[rev-vdW-DF2] gaseous GaC2H9N2, the monomer of Ga2(C2H7N2)2H4 (C2H7N2 has SMILES CN(C)[NH-]), from the crystal with space group Cc, 2 formula units per primitive cell: dipole moment = 1.27 D, lowest harmonic wavenumber = 64 cm-1
[scalar-relativistic r2SCAN] isolated Cl⁰–Rb⁰ atom pair, lowest electronic state found, positive if the Rb end is positive: dipole moment (0.5 Å apart) = 1.72 D, dipole moment (0.6 Å apart) = 2.11 D, dipole moment (0.7 Å apart) = 1.57 D, dipole moment (0.8 Å apart) = 1.33 D, dipole moment (0.9 Å apart) = 1.05 D, dipole moment (1 Å apart) = 0.90 D